Simulation summary

Ti2Se3 in R-3c by GFN1-xTB (tight binding) → density of states within about 0.2 eV of the Fermi energy 4.004 states/eV per atom
CdGa4Sb4Te in R3m by PET-OMAD-S (machine-learned potential) → elastic stiffness constant C$_{44}$ 20.63 GPa, Poisson's ratio (Voigt–Reuss–Hill average) 0.283, polycrystalline longitudinal elastic wave velocity v$_l$ 3.693 km/s, speed of sound (shear waves, polycrystal) 2.031 km/s, Debye temperature derived from elastic moduli 217.9 K
1T-tin diselenide in P$\bar{3}$m1, at 4 GPa by rVV10 (remark: without LO-TO splitting) → highest optical phonon frequency at Γ 225 cm-1
scandium nickel fluoride ScNiF$_6$ in R$\bar{3}$, at 3 GPa by DFT-PBEsol → net magnetic moment μ 0.1 μB/atom
rubidium potassium iodide Rb$_3$KI$_4$ in Cmmm, under biaxial strain of -1% in the (001) plane by DFT-PBEsol (remark: without LO-TO splitting) → highest optical phonon frequency at Γ 104 cm-1
magnesium zinc sulfide MgZnS$_2$ in P$\bar{4}$m2 by LAK (remark: doubtful: it includes the strain energy of another functional's geometry) → energy relative to the R3m phase -1.02 meV/atom
GaBNAs in P$\bar{6}$m2 by B3PW91 → calculated direct band gap 1.069 eV
intermetallic SrTi$_2$Ir$_3$ in P4/mmm, cell parameters taken from LaTi$_2$Ir$_3$ by vdW-DF → density of states within about 0.2 eV of the Fermi energy 0.598 states/eV per atom